| crystal | space group | method | formation enthalpy [eV/atom] | expt. |
|---|---|---|---|---|
| NiAs-type MnSb | P63/mmc | DFT-r2SCAN | -0.23 | formation enthalpy -27.2 kJ/mol (hexagonal, 298 K) |
| In₅Pd₆ | P3m1 | DFT-r2SCAN | -0.54 | - |
| LiYMo₂O₈ (lithium yttrium molybdate) | P-1 | DFT-r2SCAN | -2.60 | - |
| DyNaO₂ | C2/c | DFT-r2SCAN | -3.08 | - |
| CoGaAlO4 | Imma | r2SCAN+U | -2.39 | - |
| SnHf₃N | Pm-3m | r2SCAN+rVV10 | -0.80 | - |
| SnWO4 | Cmcm | r2SCAN+U | -1.81 | SnWO4 (phase not stated): formation enthalpy -1163 kJ/mol, or -2.009 eV/atom (298 K) |
| AuBiBaTe₃ | Cmcm | r2SCAN+rVV10 | -0.80 | - |